With HSE06, we obtain for Ba2SrLa4O9 (space group R3) (remark: doubtful: it includes the strain energy of another functional's geometry) an energy of mixing from Ba3La4O9 and Sr3La4O9 in the R3 structure of -0.923 meV/atom.